{"compound": "Mo2ReS5Te", "space_group": "Cm", "system": "Sb substituting for Te, 1 in 4", "method": "rVV10", "energy of substitution [eV]": -0.18}